Simulation summary

- 1T-NbS₂, ultrathin sheet, 2 layers: r²SCAN computed band gap 0.00 eV [experiment: bulk NbS2 (2H, P63/mmc): band gap 0 eV (a metal, no gap)]